polar orthorhombic (Pca21) Hf0.5Zr0.5O2 with In on 12.5% of the cation sites and Ta on 12.5% of the cation sites (stress-free, one quasi-random Hf12Zr12In4Ta4O64 cell, lowest unconstrained path found for polarization reversal in 32 formula units) was studied in DFT-PBEsol (remark: not checked against measurements), where its ferroelectric switching barrier equals 44.7 meV per formula unit.
Within DFT-PBEsol, HfO2:Sr (Pca2₁, 6.25% cation-site substitution, 3.12% of O sites vacant for charge balance) (stress-free, one quasi-random Hf30Sr2O62 cell, uniform polarization reversal with the polar and spacer layers swapping roles) (remark: not checked against measurements) is found to have a ferroelectric switching barrier of 64.0 meV per formula unit, an energy difference between the reversed and initial states at fixed dopant positions of 53.4 meV per formula unit and a spontaneous polarisation along c, taken as half the switched charge of 43.6 μC/cm2.